DFT results

Formula, Functional, Remark, Result
SiF₃I(ads) → SiF₃(ads) + I(ads) on Si-terminated CoSi₂(111), rev-vdW-DF2, -, "transition-state Si–I bond length for the bond being broken 2.58 Å; transition-state imaginary-mode wavenumber with immobile slab atoms, sign dropped 78 cm^-1; net adsorbate charge at the transition state from Bader analysis -0.01 e; change in forward activation energy on including zero-point energy -0.02 eV"
"SiI₄* ⟶ SiI₃* + I* at the Si-terminated (011) facet of RhSi (MnP structure type, lattice constants b < a < c)", rev-vdW-DF2, it probably has a faster way to split; a reactant or product has no intact minimum, "transition-state Si–I bond length for the bond being broken 3.11 Å; transition-state imaginary-mode wavenumber with immobile slab atoms, sign dropped 21 cm^-1; net adsorbate charge at the transition state from Bader analysis -0.56 e"
decomposition of adsorbed SiHI to adsorbed SiH and adsorbed I on the silicon-terminated (101̄1) face of hexagonal MoSi₂, rev-vdW-DF2, -, "transition-state Si–I bond length for the bond being broken 3.19 Å; transition-state imaginary-mode wavenumber with immobile slab atoms, sign dropped 90 cm^-1; net adsorbate charge at the transition state from Bader analysis -0.21 e; change in forward activation energy on including zero-point energy -0.02 eV"
SiIN(CH₃)₂(ads) → SiN(CH₃)₂(ads) + I(ads) on Si-terminated NbSi₂(101̄2), rev-vdW-DF2, -, "transition-state Si–I bond length for the bond being broken 2.85 Å; transition-state imaginary-mode wavenumber with immobile slab atoms, sign dropped 50 cm^-1; net adsorbate charge at the transition state from Bader analysis -0.44 e; change in forward activation energy on including zero-point energy -0.03 eV"
"SiCl₂I₂(a) → SiCl₂I(a) + I(a) on the Si-terminated (111) face of TiSi₂, Strukturbericht C54", rev-vdW-DF2, -, "transition-state Si–I bond length for the bond being broken 2.70 Å; transition-state imaginary-mode wavenumber with immobile slab atoms, sign dropped 57 cm^-1; net adsorbate charge at the transition state from Bader analysis -0.28 e; change in forward activation energy on including zero-point energy -0.02 eV"
SiCl₂I₂(ads) → SiCl₂I(ads) + I(ads) on Si-terminated Mo₃Si(110), rev-vdW-DF2, "the barrier may be too low, as DFT didn't follow the whole path; the saddle is mainly another motion than the bond's breaking", "transition-state Si–I bond length for the bond being broken 3.62 Å; transition-state imaginary-mode wavenumber with immobile slab atoms, sign dropped 21 cm^-1; net adsorbate charge at the transition state from Bader analysis -0.70 e; change in forward activation energy on including zero-point energy 0.00 eV"
scission of SiH₂I* into SiH₂* and I* on the (011) face of PtSi terminated by Si (axes b < a < c), rev-vdW-DF2, -, "transition-state Si–I bond length for the bond being broken 2.94 Å; transition-state imaginary-mode wavenumber with immobile slab atoms, sign dropped 91 cm^-1; net adsorbate charge at the transition state from Bader analysis 0.22 e; change in forward activation energy on including zero-point energy -0.02 eV"
surface step SiI₂OH(ads) → SiIOH(ads) + I(ads) on CsCl-structured RuSi(110) with mixed Ru/Si termination, rev-vdW-DF2, -, "transition-state Si–I bond length for the bond being broken 3.34 Å; transition-state imaginary-mode wavenumber with immobile slab atoms, sign dropped 27 cm^-1; net adsorbate charge at the transition state from Bader analysis 0.10 e; change in forward activation energy on including zero-point energy 0.00 eV"
the reaction SiI3N(C(CH3)(NCH3))(CH3)* → SiI2N(C(CH3)(NCH3))(CH3)* + I* on Ni-terminated δ-Ni2Si(100) (axes b < a < c), rev-vdW-DF2, -, "transition-state Si–I bond length for the bond being broken 2.66 Å; transition-state imaginary-mode wavenumber with immobile slab atoms, sign dropped 26 cm^-1; net adsorbate charge at the transition state from Bader analysis -0.06 e; change in forward activation energy on including zero-point energy -0.01 eV"
the reaction SiI3OH* → SiI2OH* + I* on Si-terminated tetragonal WSi2(112), rev-vdW-DF2, -, "transition-state Si–I bond length for the bond being broken 2.70 Å; transition-state imaginary-mode wavenumber with immobile slab atoms, sign dropped 41 cm^-1; net adsorbate charge at the transition state from Bader analysis -0.24 e; change in forward activation energy on including zero-point energy -0.03 eV"
SiF₃I(ads) → SiF₃(ads) + I(ads) on Si-terminated TaSi₂(101̄2), rev-vdW-DF2, -, "transition-state Si–I bond length for the bond being broken 2.58 Å; transition-state imaginary-mode wavenumber with immobile slab atoms, sign dropped 64 cm^-1; net adsorbate charge at the transition state from Bader analysis -0.17 e; change in forward activation energy on including zero-point energy -0.02 eV"
"surface reaction SiCl₂I₂_ads → SiCl₂I_ads + I_ads on NiSi(111), Ni/Si termination", rev-vdW-DF2, -, "transition-state Si–I bond length for the bond being broken 2.59 Å; transition-state imaginary-mode wavenumber with immobile slab atoms, sign dropped 32 cm^-1; net adsorbate charge at the transition state from Bader analysis -0.16 e; change in forward activation energy on including zero-point energy -0.02 eV"
the reaction SiF3I* → SiF3* + I* on Si-terminated IrSi(011) (axes b < a < c), rev-vdW-DF2, -, "transition-state Si–I bond length for the bond being broken 2.57 Å; transition-state imaginary-mode wavenumber with immobile slab atoms, sign dropped 83 cm^-1; net adsorbate charge at the transition state from Bader analysis -0.11 e; change in forward activation energy on including zero-point energy -0.02 eV"